| compound | symmetry | system | theory | remark | result | experiment |
|---|---|---|---|---|---|---|
| Al2C2CrMo3 | P3m1, No. 156 | - | r2SCAN | - | volume 12.7 Å³/atom | - |
| Ag5Cu3 | Amm2, No. 38 | -1.6% strain applied along the [010] axis | r2SCAN | - | longest distance from Ag to its first shell of neighbours 3.236 Å; mean transverse strain 0.625 % | - |
| tetragonal IrTi | - | - | WC | - | density of states within about 0.2 eV of the Fermi level 0.994 states/eV per atom; mean Fermi velocity 4.271 10⁵ m/s | - |
| IrMn2O4 | Cmmm, No. 65 | - | r2SCAN | - | net magnetic moment 1.29 μB/atom | - |
| In2Lu | P6/mmm, No. 191 | - | HSE06 | - | formation energy -0.40 eV/atom | - |
| CdHgSSe | P3m1, No. 156 | ε_biax = -0.8% in the (0001) plane | PBEsol+D3(BJ) | without LO-TO splitting | highest zone-center phonon frequency 276 cm-1 | - |
| B1 cadmium(II) oxide | - | - | LDA | - | elastic constant C44 47.95 GPa; Poisson's ratio (Hill average) 0.359; longitudinal speed of sound in a polycrystal 5.211 km/s; transverse speed of sound in a polycrystal 2.446 km/s; elastic Debye temperature 354.0 K | Debye temperature = 255 K (NaCl type, 298 K, diffraction, X-ray Debye-Waller factors) |
| Ag2Bi2CsRb3 | Pm, No. 6 | - | optB88-vdW | - | volume 40.0 Å³/atom | - |